Calculated properties

| compound | symmetry | case | theory | remark | Ru-Al bond length (most elongated bond of this type) under a tensile strain of 12.5% [Å] |
|---|---|---|---|---|---|
| AlRu | Pm-3m | constant hydrostatic P = 8 GPa, tension ∥ [111], other σij relaxed, σ and ε referenced to the state under P alone | r²SCAN | run without spin, though a magnetic state lies lower at the highest stress | 2.872 |